Crystal & Symmetry & Functional & Remark & Mixing energy relative to InGaSb$_2$ and InAlSb$_2$ in the Pmn21 structure [meV atom⁻¹] \\
\hline
In$_2$AlGaSb$_4$ & Pm & HSE06 & doubtful: it includes the strain energy of another functional's geometry & 0.684 \\